## K2Bi3Pb in R-3m
vdW-DF-cx results
remark: doubtful: the cell and its end members may not have kept one structure
formation energy referenced to the Fd-3m phases of KBi₂ and KPb₂: -3.558 meV atom⁻¹